DFT (PBEsol) run on ordered In0.25Al0.75P0.25As0.75(11-20) slab (R3m, rhombohedral), 6.1 Å slab finished: ionisation energy = 5.36 eV
DFT (PBEsol) run on A15 Nb3Si (Pm-3n, cubic), Ca_Nb, 1 of 24 replaced finished: D(E) averaged from about 0.4 eV below to about 0.4 eV above EF = 0.982 states/eV per atom
r2SCAN+rVV10 run on Fe2AlGe (Fm-3m, cubic), Si_Ge, 1 of 8 replaced finished: D(E) averaged from about 0.4 eV below to about 0.4 eV above EF = 0.748 states/eV per atom, spin polarisation of the electronic states near the Fermi level = -27.72 %, maximum local spin moment = 0.195 Bohr magnetons
DFT (r2SCAN) run on Zr2CoS4(010) slab (Cm, monoclinic), 8.9 Å slab (remark: doubtful: so small a gap may close between the k-points) finished: theoretical E_gap = 0.07 eV
DFT-LDA run on ordered In0.5Ga0.5S0.75Te0.25 (Pm, monoclinic), Te_In^{×} (6-fold site), 32-atom supercell, elemental reference states (remark: doubtful: it relaxed to a cell whose proportions differ from the given one's by over 8%) finished: formation energy E_f = 1.69 eV
r2SCANh run on stannite Cu2HgGeS4 (I-42m) finished: theoretical largest energy gap near the Fermi level = 0.925 eV, theoretical E_LUMO − E_HOMO = 0.925 eV [measured: Cu2HgGeS4 (high-temperature orthorhombic, Pmn21): band gap 1.6 eV]
hybrid DFT (HSE06) run on Mg2Ir2Si (P4/mbm), (100) surface, 9.1 Å film (remark: doubtful: it includes the strain energy of another functional's geometry) finished: surface energy σ = 2.02 J m-2
DFT-LDA run on Sc3Pd2Ge4 (C2/m, monoclinic), Al_Ge (9-fold site), 1 of 12 replaced finished: D(E) averaged from about 0.4 eV below to about 0.4 eV above EF = 0.469 states/eV per atom
r2SCAN+rVV10 run on ordered MoS0.5Te1.5 (Pmn2_1, orthorhombic), 2D sheet, 2 layers thick finished: conduction-band effective mass = 0.61 m0
hybrid DFT (HSE06) run on ZrSn3S4Se4 (C2/m, monoclinic), Sb_S (next to 3 Sn), 1 of 8 replaced finished: theoretical E_LUMO − E_HOMO = 0.000 eV
MS-B86bl run on Ca2AlGeP (P21/m), neutral Ge vacancy, 30-atom cell finished: theoretical largest energy gap near the Fermi level = 0.340 eV, theoretical E_LUMO − E_HOMO = 0.333 eV
rVV10 run on Mo3S2SeTe3 (Cm, monoclinic), Fe_Mo (next to 1 S, 2 Se and 3 Te), 1 of 15 replaced finished: substitutional energy = 1.78 eV
DFT (PBEsol) run on HfWO4(110) slab (I4_1md, tetragonal), 7.2 Å slab finished: surface energy σ = 1.29 J m-2
DFT (PBEsol) run on SnZrO3 (P4mm, tetragonal) finished: average ε∞ = 6.525, long-wavelength index of refraction (isotropic average) = 2.554
DFT (r2SCAN) run on V9Ir(100) slab (C2/m, monoclinic), 12.0 Å slab finished: surface energy σ = 3.42 J m-2
rVV10 run on CaO, Sc_Ca, 1 of 16 replaced (remark: doubtful: it includes the strain energy of another functional's geometry) finished: substitutional energy = 0.74 eV